First-principles data

At the WC level, Ba3Ca (Fm-3m, #225) (in the unit cell of Ba3Sr) (remark: doubtful) shows a ⟨vF⟩ of 1.927 10⁵ m/s. At the r²SCAN50 level, half-Heusler NbIrGe shows a calculated electronic band gap of 3.7 eV. At the r²SCAN+rVV10 level, VFeO3 (R3c) shows a heat of formation of -2.1 eV/atom. At the DFT-r2SCAN level, TiIr (Cmmm, #65) ((001) in-plane biaxial strain of -0.75%) shows a maximum distance from Ir to its first-shell neighbors of 3.061 Å and a (001) out-of-plane strain of 0.487 %. According to DFT-HSE06, AuAlI4 (I-4) has a B0 of 6 GPa. According to HSEsol, AgHg2AlTe4 (I-42m, #121) (at 1.5 gigapascals) (remark: without LO-TO splitting) has a top zone-centre optical mode of 320 cm-1. According to DFT-r2SCAN, HfTaNbC2 (Imm2) (-2% biaxial strain in the (001) plane) has a unit-cell edge length a of 3.153 Å, a cell length b of 4.266 Å, a c-axis lattice parameter of 9.975 Å, a D_calc of 11.79 g cm⁻³, a mean nearest-neighbour distance of 2.168 Å and a minimum distance from Ta to its nearest neighbors of 2.141 Å. At the DFT-PBEsol level, strontium gallate (SrGa2O4) (Pnma, #62) (in the unit cell of SrAl2O4) shows a calculated smallest valence-to-conduction band gap at the same k-point of 3.670 eV.